DFT results

Pt1 Rh2 Ti3 in Cmmm; r2SCAN; plasma energy: 4.81 eV; r.m.s. Fermi speed: 3.97 ×10⁵ m/s; ρ0λ product: 9.71 ×10⁻¹⁶ Ω m²; minimum plasma energy ħω_p: 4.41 eV; ωp,max: 5.30 eV; electrical resistivity times electron mean free path (ρ·λ) for transport along the best axis: 8.73 ×10⁻¹⁶ Ω m²